DFT results

Cu2Mg3As2Te in P4/mmm, neutral V_Mg center (6-fold site), 32-atom host supercell, chemical potentials taken from the elemental phases by DFT (PBEsol) -> energy of formation 1.11 eV
Sn3SSe2 in P-3m1, neutral V_Sn center (next to 6 Se), 24-atom host supercell, chemical potentials taken from the elemental phases by DFT-LDA (remark: doubtful) -> energy of formation 0.95 eV
Ca4PBiO in I4mm, neutral P_i center, 35-atom host supercell, chemical potentials taken from the elemental phases by MACE-MPA-0+D3(BJ) (machine-learned potential) -> energy of formation 0.06 eV
AlBN2 in P-4m2, neutral V_N center, 32-atom host supercell, chemical potentials taken from the elemental phases by MACE-MPA-0 (machine-learned potential) -> energy of formation 4.04 eV
SnGeO4 in Cmmm, neutral Sn vacancy, 24-atom cell, from the pure elements by PET-OMat-S (machine-learned potential) -> energy of formation 10.29 eV
SnMg2GeO6 in R3, neutral V_O center (site 2 of 2), 40-atom host supercell, chemical potentials taken from the elemental phases by DFT (PBEsol) -> energy of formation 4.82 eV
Ge3Si6C in Cm, neutral H_i center, 30-atom host supercell, chemical potentials taken from the elemental phases by DFT (PBE) (remark: doubtful: it includes the strain energy of another functional's geometry) -> energy of formation -0.04 eV
GaAl7N8 in Pm, neutral N vacancy (site 3 of 8), 32-atom cell, from the pure elements by DFT (PBEsol) -> energy of formation 6.03 eV
Ti2HfBa3O9 in Cmm2, neutral V_O center (next to 2 Hf), 30-atom host supercell, chemical potentials taken from the elemental phases by optB88-vdW (remark: doubtful: it includes the strain energy of another functional's geometry) -> energy of formation 7.36 eV
ZrHfN2 in P-6m2, neutral V_Hf center, 36-atom host supercell, chemical potentials taken from the elemental phases by DFT-LDA (remark: doubtful: it includes the strain energy of another functional's geometry) -> energy of formation 4.87 eV
Pt2Al3 in P-3m1, neutral Al vacancy (6-fold site), 30-atom cell, Pt-rich by SevenNet-0 (machine-learned potential) -> energy of formation -0.15 eV
Rh3LiNa2O6 in C2/m, neutral Rh_Na center, 36-atom host supercell, chemical potentials taken from the elemental phases by MACE-MPA-0 (machine-learned potential) -> energy of formation 4.62 eV
MnCa6N5 in P63/mcm, neutral N_i center, 24-atom host supercell, chemical potentials taken from the elemental phases by DFT (PBEsol) -> energy of formation -0.48 eV
AlGa3O6 in Cm, neutral V_Ga center (site 2 of 3), 40-atom host supercell, chemical potentials taken from the elemental phases by optB86b-vdW (remark: doubtful: it includes the strain energy of another functional's geometry) -> energy of formation 9.38 eV
Zn3Cd2MgO6 in P3m1, neutral Mg_Zn center (site 2 of 3), 36-atom host supercell, chemical potentials taken from the elemental phases by DFT (PBE) -> energy of formation -2.42 eV
GaAlIn2As3Sb in Pm, neutral As_In center (next to 2 As and 2 Sb), 32-atom host supercell, chemical potentials taken from the elemental phases by DFT (r2SCAN) (remark: doubtful: it includes the strain energy of another functional's geometry) -> energy of formation 1.51 eV